Simulation summary

1. Ca5C2Se (space group Cm, monoclinic): r²SCAN (remark: metallic, and in good metals electrons carry most of the heat) ratio of bulk to shear moduli (K/G) 2.03, vl 4.63 km s⁻¹, S-wave velocity VS 2.53 km s⁻¹, average sound velocity 2.82 km s⁻¹, Debye characteristic temperature 273 K, κL,min 0.57 W m-1 K-1